Computed values

With DFT (PBE), we obtain for Ta substituting for Zr in HfZr (P-6m2) (under +2% of biaxial strain in the (0001) plane, 1 in 18) a density of states within about 0.4 eV of the Fermi level of 0.991 states/eV per atom. Calculations on a neutral H interstitial defect (H$_\text{i}$) in delta3-MoN (32-atom cell) with DFT-LDA yield a density of states within about 0.4 eV of the Fermi level of 0.394 states/eV per atom. With DFT (PBE), we obtain for C on the N site (C$_\text{N}$) (next to 6 Nb) in ZrNbN$_2$ (P$\bar{3}$m1, trigonal) (1 in 16) a density of states within about 0.4 eV of the Fermi level of 0.333 states/eV per atom. With DFT (r2SCAN), we obtain for ordered LaMg$_{0.5}$Zn$_{0.5}$ (P4/mmm, tetragonal) a density of states within about 0.4 eV of the Fermi level of 0.940 states/eV per atom and an energy of mixing from LaZn and LaMg in the Pm-3m structure of 32.86 meV/atom. With DFT (r2SCAN), we obtain for BiRuO3 (R3c) (remark: doubtful) a density of states within about 0.4 eV of the Fermi level of 0.603 states/eV per atom. With PBE+D3(BJ), we obtain for W$_4$Sn$_3$MoS$_{16}$ (P$\bar{6}$m2, hexagonal) a density of states within about 0.4 eV of the Fermi level of 0.169 states/eV per atom and an energy of mixing from WMoS4 and WSnS4 in the P-6m2 structure of 65.39 meV/atom. Calculations on a neutral C interstitial defect (C$_\text{i}$) in ordered BeHf$_{0.25}$Ti$_{0.75}$Si (P2/m, monoclinic) (24-atom cell) with DFT (PBEsol) yield a density of states within about 0.4 eV of the Fermi level of 0.282 states/eV per atom. With PBE+D2, we obtain for delta-FeSe a density of states within about 0.4 eV of the Fermi level of 1.128 states/eV per atom, a spin polarisation near the Fermi level of -46.61 % and a largest spin moment on one atom of 2.388 μB. With DFT (r2SCAN), we obtain for Co on the Ni site (Co$_\text{Ni}$) in rammelsbergite (NiAs$_2$) (1 in 8) a density of states within about 0.4 eV of the Fermi level of 0.316 states/eV per atom. Calculations on Ti$_2$VS$_4$Se$_2$ (P3m1, trigonal) with r2SCAN+D3(BJ) yield a density of states within about 0.4 eV of the Fermi level of 0.329 states/eV per atom, a spin polarisation near the Fermi level of 56.04 % and a largest spin moment on one atom of 1.159 μB. With DFT (PBE), we obtain for fcc Au a density of states within about 0.4 eV of the Fermi level of 0.317 states/eV per atom. With WC, we obtain for Ir$_{11}$Ni (P$\bar{6}$m2, hexagonal) a density of states within about 0.4 eV of the Fermi level of 1.295 states/eV per atom. With PBE+D3(BJ), we obtain for TiSnTe4 (P3m1) a density of states within about 0.4 eV of the Fermi level of 0.589 states/eV per atom. With DFT-LDA, we obtain for NbWS4 (P-6m2) (remark: doubtful) a density of states within about 0.4 eV of the Fermi level of 0.355 states/eV per atom. Calculations on Bi on the Ta site (Bi$_\text{Ta}$) in W$_2$CTa (R$\bar{3}$m, rhombohedral) (1 in 7) with r2SCAN+SOC yield a density of states within about 0.4 eV of the Fermi level of 0.504 states/eV per atom. Calculations on a neutral Si vacancy in Cr3Si (Pm-3n) (32-atom cell) with PW91 yield a density of states within about 0.4 eV of the Fermi level of 0.717 states/eV per atom. Calculations on bct Sn (I4/mmm, tetragonal) with PBE+D3 (remark: doubtful: the k-mesh, or the interpolation on it, may be too coarse) yield a density of states within about 0.4 eV of the Fermi level of 0.654 states/eV per atom. Calculations on the neutral Rh self-interstitial (Rh$_\text{i}$) in ordered Ba$_{0.5}$Sr$_{0.5}$Rh$_2$Ge$_2$ (C2/m, monoclinic) (30-atom cell) with WC yield a density of states within about 0.4 eV of the Fermi level of 0.361 states/eV per atom. With PBE+D3(BJ), we obtain for S substituting for Br in RuIrBr6 (P-31m) (1 in 18) a density of states within about 0.4 eV of the Fermi level of 0.488 states/eV per atom. Calculations on Cl on the Se site (Cl$_\text{Se}$) (next to 3 Hf) in ordered Hf$_{0.5}$Ti$_{0.5}$Se$_2$ (P$\bar{3}$m1, trigonal) (6.25% Cl) with rev-vdW-DF2 yield a density of states within about 0.4 eV of the Fermi level of 0.362 states/eV per atom. Calculations on Si3CGe2 (P3m1) (under +2.25% of biaxial strain in the (0001) plane (on the ordered crystal's own axes)) with DFT (PBEsol) yield a density of states within about 0.4 eV of the Fermi level of 0.131 states/eV per atom. With DFT (PBEsol), we obtain for Pt on the Co site (Pt$_\text{Co}$) (site 2 of 2) in Co$_4$NiSi$_{10}$ (C2/m, monoclinic) (25% Pt) a density of states within about 0.4 eV of the Fermi level of 0.246 states/eV per atom. With DFT (PBEsol), we obtain for Al$_2$Cu (P$\bar{3}$m1, trigonal) (under +2% of biaxial strain in the (0001) plane ({111} on the underlying cubic axes)) (remark: doubtful) a density of states within about 0.4 eV of the Fermi level of 0.302 states/eV per atom. Calculations on Sc on the Zr site (Sc$_\text{Zr}$) in rock-salt ZrN (Fm$\bar{3}$m, cubic) (1 in 16) with DFT (PBE) yield a density of states within about 0.4 eV of the Fermi level of 0.324 states/eV per atom.